DFT results

- amorphous multicomponent oxide with In, Ga and Zn cations in a mole ratio of 1:1:2, O atom (bonded to 1 Ga and 3 Zn; 3.00 Å from the defect) at an O vacancy holding one H (charge -1; as H on metal; the missing O was bonded to 1 In, 1 Ga and 2 Zn; nearest metals In at 1.7 Å, In at 2.1 Å, Zn at 2.2 Å, Ga at 2.7 Å and Zn at 3.2 Å): DFT (r2SCAN) (remark: such values missed their lab check; a learned potential made the glass; metals trap two of the electrons, and in HSE06 such forms are almost never as stable as charge +1; includes a lasting rearrangement of the glass) ¹⁷O NMR quadrupolar coupling parameter C_Q 1.98 MHz, asymmetry parameter η of the electric field gradient tensor 0.57
- reaction Ti(N(CH3)2)2(HCl)(NH2)Cl* → Ti(N(CH3)2)2(NH2)Cl* + HCl* on N/Ti-terminated TiN(100): rev-vdW-DF2 (remark: this method missed its lab check; freeing the products takes more than this barrier; only an estimate, as no saddle converged; a reactant or product has no intact minimum) activation barrier relative to the adsorbed reactant 0.16 eV
- InGaZnO4 in the amorphous state, In atom (with a share of the trapped electrons; neighbours O at 2.17, 2.19, 2.26, 2.37 and 2.55 Å; nearest metal Ga at 2.79 Å; 3.07 Å from the defect) at interstitial H (charge -1; as a hydroxyl; nearest metals Ga at 2.6 Å, Zn at 2.6 Å, Zn at 2.8 Å, In at 2.9 Å and In at 3.1 Å): HSE06 ΔSCF on r2SCAN geometries (remark: not checked against measurements; a learned potential made the glass; metals trap two of the electrons, and in HSE06 such forms are almost never as stable as charge +1; without the cell's charged background, about 0.2 eV higher per unit of positive charge) core-electron binding energy shift ΔCEBE of In 3d from the In mean in the defect-free film -0.04 eV
- (0001)-oriented α-Al2O3 with a hydroxylated surface (15.3 bridging OH sites/nm²), band of the skeletal bend at CH bonded to two C and Hf (the lower in wavenumber of 2 such; one mode per cell) at the reacting site after the step O-H* + Hf(MeCp)2Me(OMe) → O-Hf(MeCp)2(OMe)* + CH4, 1.4 nm² surface cell: DFT-PBEsol (remark: not checked against measurements; the product may have lower forms) absolute IR intensity A per cell (E-field perpendicular to the surface) 1.2 km/mol
- low quartz (SiO2), Sn_Si center, charge -1, spin 1/2, about C1 symmetry, nucleus: O with 1 Si at 1.57 Å and 1 Sn at 1.99 Å, 1.99 Å from the atom with the most spin: PBEsol on HSE06 geometries (remark: a lower, rearranged state exists) isotropic ¹⁷O hyperfine constant A_iso -49.4 MHz, A_dip(¹⁷O) (A∥ = A_iso + 2A_dip) -3.24 MHz, ¹⁷O quadrupole coupling constant -4.97 MHz, site spin magnetisation (Voronoi-cell integration) 0.025 electrons
- bare monoclinic HfO2(-111), ordered monolayer of the carboxylic acid C19H38O2 (R-COOH → RCOO* + H*, R = octadecyl, H* on a surface anion), 4.58 molecules per nm², 2 per cell: rev-vdW-DF2 number of gauche defects in the chains 0 per cell, average number of bonds to the surface 1.5 per molecule, average distance from the adsorbate's O to the surface Hf atoms it is bonded to 2.19 Å
- reaction Mo((CH3)3CN)2Cl2* + B* → Mo((CH3)3CN)2Cl* + BCl* on Mo(110): harmonic transition-state theory on RPBE//rev-vdW-DF2 (remark: the barrier may be far too high, as the path may not begin at the reactant's lowest pose) lg(k_f/s⁻¹) at 200 °C, site-normalised, unit coverages -4.0, lg(k_f/s⁻¹) at 300 °C, site-normalised, unit coverages -1.1, lg(k_f/s⁻¹) at 400 °C, site-normalised, unit coverages 0.9, log10 of the backward rate constant in site⁻¹ s⁻¹ at 300 °C and unit coverages 0.5
- hydroxylated wurtzite ZnO(0001) surface with 5.6 OH per nm² in bridge sites, Cl atom (in Cl3Si; bonded to Si; one of 3 alike) of reacted SiCl4 (split into Cl3Si (on O) and Cl (on Zn)), adsorption density 0.92 nm⁻²: PBEsol ΔSCF on r2SCAN+rVV10 geometries (remark: not checked against measurements; the slab has an unscreened polarization field; other products may be lower) Cl 2p3/2 core-level shift with respect to Si-bound Cl in gaseous SiCl4 -3.16 eV
- reaction of the OH⁻ ion with Ge(SiH3)2(OH)-H (a cluster model of SiGe) in water that breaks the Ge-H bond, associative pathway, 3 additional explicit waters, etchant concentration 1 mol/L: r2SCAN-D4/SMD//B3LYP-D4 (remark: this method missed its lab check) ΔG_RC relative to isolated reactants (T = 25 °C) 3.0 kJ mol⁻¹, Gibbs free energy of the first transition state (Ge-O bond formation and H transfer) relative to the separated reactants at 25 °C 28.9 kJ mol⁻¹, G(first intermediate, adduct) − G(separated reactants) at 25 °C 29.5 kJ mol⁻¹, Gibbs energy of the 2nd intermediate with respect to the infinitely separated reactants at 25 °C (bond ruptured, new group attached to the centre) 80.7 kJ mol⁻¹, free energy of the third activated complex (H transfer) relative to the sum of the individual reactant free energies at 25 °C 75.2 kJ mol⁻¹, relative Gibbs energy of the post-reaction complex (25 °C, separated reactants as zero) -3.7 kJ mol⁻¹
- beta-Si3N4 [P63/m], Mg on Si's site next to O on N's site, in its lowest form at each charge: hybrid DFT (HSE06) (remark: not checked against measurements) relaxation volume in charge state +1 with the Fermi level at the valence band maximum 8.5 Å3, V_rel (q = +1, E_F = CBM) 10.7 Å3
- pristine RuAl (110) facet, surface Ru atom (bonded to 6 Al and 4 Ru, and to O and C of the adsorbate; 0.1 Å above the adsorbate-free surface's top heavy atom; one of 2 alike) beside reacted tricarbonyl(2,3-dimethylbutadiene)ruthenium (split into C8H10O2Ru (on Al and Ru) and CO (on Ru)), adsorption density 1.00 nm⁻²: r2SCAN ΔSCF on r2SCAN+rVV10 geometries (remark: its lab check passed, but had no case like this; its calibration, in a metal, may not carry over; other products may be lower) Fermi-referenced Ru 3d5/2 XPS binding energy calibrated to a single measured peak 278.87 eV
- wurtzite ZnO containing 8.33 at.% calcium relative to total cations, (0001)-oriented film at -1% biaxial strain, single Zn44Ca4O48 special quasirandom structure, monodomain: DFT-PBEsol (remark: not checked against measurements) e33 1.21 C m⁻², e31 -0.69 C m⁻², e15 -0.51 C m⁻², substrate-clamped piezoelectric coefficient (e31,f) -1.35 C m⁻²
- Al3 Sc1 [Pm-3m, No. 221], bound N–vacancy pair, with the vacancy on the Al site,, N with 3 Al and 2 Sc neighbors, including Al vacancy formation, chemical potentials from gaseous N2 for N and the pure element for Al: DFT (r2SCAN) (remark: not checked against measurements) heat of solution without zero-point correction 0.19 eV, dissolution energy including zero-point vibrational energy 0.21 eV
- clean copper (111) surface, reaction HfCp(NMe2)3 → C11H22HfN3* + H* (by C-H scission; HfCp(NMe2)3 = (cyclopentadienyl)tris(dimethylamido)hafnium) at a full inhibitor layer of trichloro(propyl)silane (bound by Si(nPr)Cl3 → SiC3H7Cl2* + Cl*; 2.0 per nm²), A = 1.48 nm², P = 10 Pa: transition-state theory on rev-vdW-DF2//r2SCAN+rVV10 (remark: not checked against measurements; a product has no bond to the surface, and might desorb; assumes that the H is carried off; the inhibitors move aside, over an unknown barrier; with estimated vibrations) log10(r_net / s⁻¹) per site at 150 °C, competing reactions neglected -3.0, log10(r_net / s⁻¹) per site at 250 °C, competing reactions neglected -2.9, log10(r_net / s⁻¹) per site at 350 °C, competing reactions neglected -2.8
- gas-phase dissociation ZrCl4(NCMe)⁺ → ZrCl3(NCMe) + Cl⁺, NCMe: acetonitrile: ωB97M-V//ωB97X-D3(BJ) (remark: not checked against measurements) dissociation energy (T = 0 K) 7.97 eV
- AlN(10-10), with one NH2 on each top Al and one H on each top N, after adsorbing 4.3 HF per nm², 0.93 nm² cell: r2SCAN+rVV10 highest occupied energy level in the top half of the slab with respect to vacuum -5.17 eV, lowest unoccupied eigenvalue of the upper half of the slab, aligned to the vacuum level -0.82 eV
- dual cation-doped m-Hf0.5Zr0.5O2 (P21/c) with La on 6.25% and Al on 6.25% of cation sites and charge-compensating vacancies on 3.12% of O sites, zero external stress, random alloy modelled by one Hf14Zr14La2Al2O62 SQS: HSE06 on r2SCAN+rVV10 geometries (remark: not checked against measurements; the polar phase is strongly distorted) ΔE vs. Pca2_1 -36.8 meV per formula unit
- gas-phase dissociative ionization e⁻ + Si(CH2Ph)(OMe)3 → Si(OMe)3 + CH2Ph⁺ + 2 e⁻: ωB97M-V//ωB97X-D3(BJ) (remark: not checked against measurements) E_th (thermochemical, 0 K) 10.91 eV
- intermediate in the aqueous cleavage of the Si-Si bond of Si(SiH3)(OH)2-SiH3 (a cluster model of silicon) by water (helped by HF), 3 further explicit waters, etchant at 1 mol/L, direct path with no adduct; at this point: with the bond broken and a new group on the center: ωB97M-V/SMD//B3LYP-D4 partial charge on the central Si from IAO population analysis 1.52 e, partial charge on the leaving silicon from intrinsic atomic orbital analysis -0.23 e
- the reaction TaH(CH3)3Cl* → Ta(CH3)3Cl* + H* on Al-terminated Al3Ta(110): harmonic transition-state theory on RPBE//rev-vdW-DF2 log10(k_1/s⁻¹), forward step, T = 200 °C 8.1, log10(k_1/s⁻¹), forward step, T = 300 °C 9.0, log10(k_1/s⁻¹), forward step, T = 400 °C 9.7, log10 of the backward rate constant in site⁻¹ s⁻¹ at 300 °C and unit coverages 9.1
- La-substituted polar orthorhombic ZrO2 with La on 6.25% of cation sites and 1.56% of the O sites vacant to compensate it, one Zr30La2O63 quasi-random supercell as a single-domain (111) film, equibiaxial strain of -2%, Voigt axes set with 1 on the long axis and 3 on the polarization vector counted from the fluorite structure: r2SCAN+rVV10 (remark: not checked against measurements) stiffness tensor element c11 377 GPa, stiffness tensor element c22 358 GPa, stiffness tensor element c33 363 GPa, stiffness tensor element c23 123 GPa, stiffness tensor element c13 127 GPa, stiffness tensor element c12 155 GPa
- non-crystalline Ga-Zn oxide of metal composition Ga:Zn = 1:1, O vacancy holding one H (charge 0; as H on metal; the missing O was bonded to 1 Ga and 2 Zn; nearest metals Zn at 1.5 Å, Zn at 2.1 Å, Ga at 2.7 Å, Ga at 3.0 Å and Ga at 3.4 Å): hybrid DFT (HSE06) (remark: not checked against measurements; a learned potential made the glass) energy relative to the average of the two neighboring charge states (positive if this form is never stable) 0.51 eV
- reaction Al(CH3CH(CH2)CH3)2(acac)* → Al(CH3CH(CH2)CH3)(acac)* + CH3CH(CH2)CH3* on Al-terminated θ-CuAl2(001), acac: acetylacetonate: optB88-vdW//rev-vdW-DF2 (remark: the same calculation in rev-vdW-DF2 missed its lab check; the saddle has no imaginary mode on a rigid slab) activation barrier relative to the adsorbed reactant 0.73 eV, TS energy vs. gas-phase reactant -1.57 eV
- Cl_O defect in a-In-Ga-Zn-O with a cation ratio of In:Ga:Zn = 1:3:2, O site, original bond lengths 1.85 Å (Ga), 2.09 Å (In), 2.09 Å (In), Fermi energy at the CBM, relative to ½Cl2 and ½O2: DFT (r2SCAN) (remark: a learned potential made the glass; not checked against measurements; one site in one model; in a larger cell the conduction band may take its electrons) defect formation energy E^f[X^q] for q = -1 3.28 eV